compound	space group	system	functional	remark	result
m-zirconia	-	substitutional Ti impurity at the Zr site complexed with a substitutional Ga impurity at the Zr site (Ti_Zr–Ga_Zr), charge 0, spin 1/2, about C1 symmetry, nucleus: O with 1 Ti at 1.96 Å and 1 Zr at 2.15 Å, with the most spin	PBEsol on HSE06 geometries	a lower, rearranged state exists	isotropic ¹⁷O hyperfine coupling a -27.2 MHz; axial ¹⁷O hyperfine coupling b (A∥ = a + 2b) -96.5 MHz; quadrupole coupling eQVzz/h of ¹⁷O -9.90 MHz; net spin on the atom (in its Voronoi cell) 0.645 electrons
reaction Zr(CH3)Cp2* → ZrCp2* + CH3* on Si-terminated ZrSi2(021) (axes c < a < b)	-	-	harmonic transition-state theory on RPBE//rev-vdW-DF2	-	log10 of the forward rate constant in s⁻¹ (200 °C) 8.2; log10 of the forward rate constant in s⁻¹ (300 °C) 9.0; log10 of the forward rate constant in s⁻¹ (400 °C) 9.6; log10 of the backward rate constant in s⁻¹ (300 °C, per site at unit coverages) -2.1
reaction Hf(NH3)CpCl3* → Hf(NH3)CpCl2* + Cl* on Hf/N-terminated HfN(100)	-	-	rev-vdW-DF2	this method puts whole depositions too far uphill; an adsorbate's ring lies on the surface, and has nearly left its metal	reaction energy (each species adsorbed separately) 0.57 eV
amorphous In-Zn oxide (In:Zn = 1:1)	-	O atom (bonded to 3 In; 2.97 Å from the defect) at interstitial H (charge -1; as H on metal; nearest metals In at 1.8 Å, In at 2.7 Å, Zn at 2.9 Å, In at 2.9 Å and Zn at 3.5 Å)	HSE06 on r²SCAN geometries	such values missed their lab check; a learned potential made the glass; the structure isn't a minimum in HSE06; usually not the lowest form at this charge	quadrupole coupling C_Q of ¹⁷O 4.56 MHz
GeF3-OSi(OH)3 + OH⁻ reaction in water (Ge–O bond breaking, Ge silicate cluster model)	-	1 M etchant, 3 more waters treated explicitly, associative channel	PBE0-D3(BJ)/SMD//B3LYP-D4	this method missed its lab check	Gibbs energy of the reactant complex relative to the separated reactants (25 °C) -30.0 kJ/mol; Gibbs energy of the first intermediate relative to the separated reactants (adduct, 25 °C) -62.9 kJ/mol; Gibbs energy of the second intermediate relative to the separated reactants (adduct, 25 °C) -130.4 kJ/mol; Gibbs energy of the third transition state relative to the separated reactants (Ge-O forms, 25 °C) -104.1 kJ/mol; Gibbs energy of the third intermediate relative to the separated reactants (adduct, 25 °C) -117.7 kJ/mol; Gibbs energy of the fourth intermediate relative to the separated reactants (adduct, 25 °C) -89.8 kJ/mol
the aqueous cleavage of the Si-O bond of Si(OH)3-OAl(OH)2(H2O) (a cluster model of a silicate of Al) by water	-	3 further explicit waters, in pure water, associative path	PBE0-D3(BJ)/SMD//B3LYP-D4	this method missed its lab check; the metal has fewer neighbors than in many solids, so may react far more easily than its film; the metal may hold too few waters; forms with a further bridge, which can be much lower, were left out	log10 of the Eyring rate per bond in s⁻¹ (25 °C, in pure water) -1.2
Ge4Se3S	P-1	substitutional Mo impurity at the Ge site (Mo_Ge), at the 2i position of the ordered alloy, a site surrounded by 1 S and 2 Se atoms at 2.53 Å on average	DD-RSH-CAM	-	emission width at 300 K (hole capture at charge 0) 0.28 eV
fluorinated monoclinic HfO2 (001) surface with 7.6 F in bridging sites per nm², after 5.7 HF per nm² adsorbed	-	removal of one surface atom as HfF4(g), 1.05 nm² slab cell	HSE06//r²SCAN+rVV10	not checked against measurements; a rebuilt layer, which a real surface needn't reach; an upper bound; the starting surface has a lower form	removal energy (at the easiest site found, with any ligands taken from the surface) 3.28 eV
perovskite CaTiO3 with 2 In for Ti and 1 O vacancy in 8 formula units	-	lowest arrangement found, stress-free, space group P1, pseudocubic axes a ≤ b ≤ c	PBEsol on r²SCAN+rVV10 geometries	not checked against measurements	mean Born effective charge of Ti along a 6.18 e; mean Born effective charge of Ti along b 5.78 e; mean Born effective charge of Ti along c 5.80 e; mean Born effective charge of O along a -2.78 e; mean Born effective charge of O along b -2.66 e; mean Born effective charge of O along c -2.71 e
gaseous Al(vinyl)3	-	name: trivinylaluminium	binary-encounter-Bethe (BEB) theory on Hartree-Fock orbitals with an ωB97M-V threshold	this method missed its lab check	peak total electron-impact ionization cross section 18.1 Å²
elementary step Ir(CH2CHCH2)(CO)3* + H* → Ir(CO)3* + CH3CHCH2* on Ir(100)	-	-	rev-vdW-DF2	this method missed its lab check; only an estimate, as no saddle converged	activation barrier from the separately adsorbed reactants 0.73 eV
gaseous Hf2(C6H15NSi)2(NMe2)4 in the saturated vapor over solid Hf2(C6H15NSi)2(NMe2)4 (C6H15NSi has SMILES CC(C)(C)[Si](C)(C)[N-2])	-	molecular crystal, SG P21/c, 2 f.u./primitive cell	PBE0-D4//rev-vdW-DF2	the same calculation in rev-vdW-DF2 missed its lab check on differences between like compounds; melting and decomposition are ignored; this method overstates metal-organics' vapor pressures, on average over tenfold	mole fraction (at the temperature where the vapor pressure is 1 Torr) 1
aqueous cleavage of the Si-O bond of Si(C(CH3)3)(CH3)2-OSiH3 (a cluster model of a silylated oxide or low-k film) by acid hydrolysis with H3O⁺	-	with 3 extra water molecules treated explicitly, 1 mol L⁻¹ etchant, direct pathway involving no adduct	PBE0-D3(BJ)/SMD//B3LYP-D4	this method missed its lab check; probably too high, as the hydronium must stay beside the bond	Gibbs energy barrier at 25 °C (largest rise from the reactants or any minimum reached first) 116.7 kJ/mol; log10 of the Eyring rate per bond in s⁻¹ (25 °C, 1 mol/L of etchant) -7.7
2H-phase MoS2 (P63/mmc) with 4.17% W-for-Mo substitution (dopant concentration 7.7×10²⁰ cm⁻³)	-	bulk layered structure, periodically repeated neutral impurities, r2SCAN+rVV10 lattice of the pure host, spin-orbit coupling not included	HSE06 on r²SCAN+rVV10 geometries	not checked against measurements	band velocity relative to the undoped band's (corrected for the array's band folding, conduction band, at the level that one electron per dopant would reach) 1.01; spectral weight kept by the unfolded band (conduction band, at the level that one electron per dopant would reach) 98 %; share of the band on W (conduction band, at the level that one electron per dopant would reach) 3.0 %; share of the band on the replaced atom before doping (conduction band, at the level that one electron per dopant would reach) 2.9 %
a-InGaZnO4 with 6.9 surface OH sites per nm²	-	band of the skeletal bend at C bonded to three C and N (mixed with the skeletal bend at SiH2 bonded to N and O; the 3rd highest in wavenumber of 3 such; one mode per cell) at the reacting site before the step O-H* + O-SiH2(NHtBu)* → (O)2SiH2* + tBuNH2 (earlier: SiH2(NHtBu)2 binds at O-H and loses NHtBu as tBuNH2), 1.2 nm² per periodic cell	rev-vdW-DF2	not checked against measurements; one small patch, and a learned potential made the glass	infrared intensity (per cell, field normal to the surface) 0.0 km/mol
Nb4N3	I4/mmm	Sc migration by the vacancy mechanism, on Nb's site, paired with a vacancy of Nb	RPBE on r²SCAN geometries	not checked against measurements	solute-vacancy binding energy (positive if they attract) 0.07 eV